First-principles data

Q: What does HSE06 on r2SCAN geometries give for an O atom (bonded to 1 In, 1 Ga and 1 Zn at 1.86 to 2.18 Å) in amorphous 2:1:2 indium-gallium-zinc oxide (defect-free, quenched sample 4) (remark: such values missed their lab check; a learned potential made the glass)?
A: The ¹⁷O quadrupolar coupling constant C_Q is 4.83 MHz.

Task: estimate the ωB97M-V/SMD//B3LYP-D4 with no outer waters result for aqueous-phase [Cu(C₅H₇O₂)(H₂O)₄]+ (octahedral, doublet, ligand bound by 2 carbonyl O; ligand, in any protonation state: acetylacetonate).
Answer: Wiberg bond order from Cu to the ligand's carbonyl O 0.25, minimum Cu–water Wiberg bond order 0.06 and greatest Cu–Ow Wiberg index among the water ligands 0.15

Task: estimate the DFT-PBEsol result for a B dopant on a Be site in wurtzite BeO (space group P6₃mc) (charge -1, B relaxed off the site).
Answer: length of each of the 2 shortest B–O contacts, counting neighbors of B and of its unrelaxed position 1.53 Å, B–O bond-stretching force constant k (2 closest O among the neighbours of B and of its original site) 10.4 eV/Å², 3rd shortest B–O distance, counting neighbors of B and of its unrelaxed position 1.56 Å, B–O stretching force constant for the 3rd nearest O among the neighbors of B and of its initial site 6.5 eV/Å², length of each of the 2 shortest B–Be contacts, counting neighbors of B and of its unrelaxed position 1.87 Å and B–Be bond-stretching force constant k (2 closest Be among the neighbours of B and of its original site) 8.7 eV/Å²

Task: estimate the rev-vdW-DF2//r2SCAN+rVV10 result for the etch step (*O)3Si(CF3) + H2O(g) → (*O)2Si(CF3)(OH) + *OH (H2O breaking the Si-O back bond) on α-cristobalite SiO2(101) with 4.9 single silanols per nm² (1.63 nm² cell) (remark: not checked against measurements).
Answer: adsorption energy E_ads before reaction (negative = exothermic) -0.53 eV, relative energy of the product (separated reactants = 0) -0.02 eV and energy change on forming the product from the separated reactants at the most favourable site identified -0.16 eV

Q: What does r2SCAN + transition-state theory with a kT/h prefactor give for a normal As–As bond in the vicinity of the In₀.₅Ga₀.₅As(001)/Al₂O₃ interface (In₀.₅Ga₀.₅As with As termination) (1.2 Å into the In0.5Ga0.5As from interface 1, the upper As-terminated (001) face of In0.5Ga0.5As against Al2O3, total charge 0, reaction: among the atoms of As-As + H2, a step that breaks As-As and H-H and forms As-H and As-H) (remark: one path at one site in one model; a more direct path may be much lower; not checked against measurements)?
A: The log10(k_forward [s⁻¹]), ZPE included, at 125 °C is 0.9, the log10(k_forward [s⁻¹]), ZPE included, at 400 °C is 6.1, the log10 of the ZPE-corrected reverse rate constant in s⁻¹ at 125 °C is 5.7 and the log10 of the ZPE-corrected reverse rate constant in s⁻¹ at 400 °C is 8.9.

Q: What does B2GP-PLYP-D3(BJ)//ωB97X-D3(BJ) give for gaseous RhCp(PMe3) (name: (cyclopentadienyl)(trimethylphosphine)rhodium) (remark: not checked against measurements)?
A: The vertical detachment energy (VDE) of the anion is 1.32 eV.

Q: What does HSE06-D3//r2SCAN+rVV10 give for EtSH adsorbed on bare Si(100), with buckled dimers (p(2×2)) (coverage 0.85 per nm², intact) (remark: the same calculation in r2SCAN+rVV10 missed its lab check; at best metastable, as a reacted form is lower in r2SCAN+rVV10)?
A: The ΔE_ads (negative means binding) is -1.53 eV.

Q: What does DFT-r2SCAN give for a single Mg impurity atom in amorphous BN with sp² bonding (charge 0, mean over cells' lowest sites) (remark: the glass is a bond-switching model)?
A: The QTAIM charge of Mg is 1.73 e and the M_tot is 0 Bohr magnetons.

Q: What does r2SCAN with semicore states give for an O atom (bonded to 1 In, 1 Ga and 2 Zn at 1.87 to 2.31 Å) in amorphous 3:1:1 indium-gallium-zinc oxide (defect-free, quenched sample 3) (remark: such values missed their lab check; a learned potential made the glass)?
A: The ¹⁷O quadrupolar coupling constant C_Q is 3.55 MHz.

Task: estimate the r2SCAN+rVV10//rev-vdW-DF2 result for Mn(C₅H₅)(CO)₃(cr) (molecular crystal, space group P21/c, 4 formula units per primitive cell) (remark: the same calculation in rev-vdW-DF2 missed its lab check on differences between like compounds).
Answer: ΔE_sub (static, no vibrations) 90.1 kJ mol⁻¹ and latent heat of sublimation at 298 K 83.6 kJ mol⁻¹

Q: What does r2SCAN-D4//ωB97X-D3(BJ) give for the gas-phase dissociative electron attachment e⁻ + MoCp2(OMe) → MoCp(OMe) + Cp⁻ (remark: not checked against measurements)?
A: The thermodynamic energy threshold E_thr at 0 K is 1.41 eV.

Q: What does transition-state theory on r2SCAN+rVV10 give for the etch step NF3(g) → 3 F (each on 3 Ti) + N (on 3 Ti) (NF3 breaking its N-F bond) on clean Ti(0001) slab (1.19 nm² cell) (remark: not checked against measurements; r2SCAN+rVV10's magnetism here may be an artefact)?
A: The log10 of the rate of passing over the activation barrier in s⁻¹ per available site, gas reactant at 1 Torr, 600 °C is 4.3.

Q: What does ωB97M-V without VV10//ωB97X-D3(BJ) give for gaseous InCl2(StBu) (name: (tert-butanethiolato)dichloroindium)?
A: The total dipole moment is 3.76 D.

Q: What does HSE06 on r2SCAN geometries give for an O atom (bonded to 3 Ga; 2.94 Å from the defect) at an O vacancy (charge 0; the missing O was bonded to 3 Ga; nearest metals Ga at 1.3 Å, Ga at 1.7 Å, Ga at 3.0 Å, Ga at 3.2 Å and Ga at 3.3 Å) in Ga₂O₃ with an amorphous structure (remark: such values missed their lab check; a learned potential made the glass; includes a lasting rearrangement of the glass)?
A: The ¹⁷O quadrupolar coupling constant C_Q is 5.28 MHz.

Task: estimate the LC-ωPBE-D3(BJ)/SMD//B3LYP-D4 result for the aqueous reaction of H₂O₂ with GeH₂(GeH₃)-GeH₃ (a model cluster for germanium) that oxidizes the Ge–Ge bond (3 further explicit waters, etchant at 1 mol/L, one-step oxidation) (remark: this method missed its lab check).
Answer: Gibbs free energy of the reactant complex relative to the separated reactants at 25 °C 26.4 kJ mol⁻¹, Gibbs energy of the transition state relative to the separated reactants (2 Ge-O bonds form, Ge-Ge breaks, O-O breaks and 4 H transfers, 25 °C) 209.2 kJ/mol and ΔG of the product complex vs. separated reactants (25 °C) -324.6 kJ mol⁻¹

Task: estimate the B2GP-PLYP-D3(BJ)//ωB97X-D3(BJ) result for the gas-phase dissociative electron attachment e⁻ + Hf(NMe2)3(OiPr) → Hf(NMe2)2(OiPr) + NMe2⁻ (remark: not checked against measurements).
Answer: thermodynamic energy threshold E_thr at 0 K 3.69 eV